| Compound | Symmetry | System | Method | Remark | Result | experiment |
|---|---|---|---|---|---|---|
| beta-GaSe | P63/mmc | sheet, 2 layers | hybrid DFT (HSE06) | - | electron affinity 3.59 eV | GaSe (phase not stated): electron affinity = 3.35 eV |
| InAlN2 (11-20) surface | P3m1 | 5.0 Å film | DFT (PBE) | - | ionization potential 4.99 eV | - |
| NaBiF4 (sodium bismuth fluoride) | R-3m | (11-20) slab, 8.0 Å film | DFT (PBE) | doubtful: it includes the strain energy of another functional's geometry | surface energy 0.26 J/m² | - |
| CdHgZnS3 | P3m1 | - | DFT (PBE) | - | lowest optical phonon at the zone centre (negative if imaginary) 29.86 cm⁻¹ | - |
| CuMg | Pm-3m | Au_Mg center, 1 in 16 | rSCAN | - | density of states within about 0.4 eV of the Fermi level 0.273 states/eV per atom | - |
| Hf2RuNi (110) surface | P4/mmm | 4.5 Å film | DFT (PBE) | - | calculated band gap 0.00 eV | - |
| HfTiO4 | P21212 | - | hybrid DFT (HSE06) | - | calculated band gap 4.28 eV | HfTiO4 (orthorhombic, Pbcn): optical gap = 3.42 eV (film, annealed, indirect allowed transition, XPS Hf:Ti 0.38:0.62, optical absorption) |
| Ga | Cmce | (010) surface, 15.3 Å film | DFT (PBEsol) | - | surface energy 1.05 J/m² | Ga (Cmce): mean surface energy = 0.77 J/m² (293 K) |